First-principles data

| Crystal | Symmetry | Theory | ω_p [eV] | Fermi velocity v_F (rms) [×10⁵ m/s] | Interconnect figure of merit ρλ [×10⁻¹⁶ Ω m²] | Smallest principal plasma frequency [eV] | Drude plasma energy (maximum over directions) [eV] | Best-axis ρλ [×10⁻¹⁶ Ω m²] |
|---|---|---|---|---|---|---|---|---|
| Nb2Ni2Au | P4/mbm | r²SCAN | 3.30 | 2.96 | 14.2 | 2.65 | 4.33 | 8.34 |
| Y2CuAuSn2 | Pm | r²SCAN | 1.01 | 3.00 | 155 | 0.91 | 1.11 | 133 |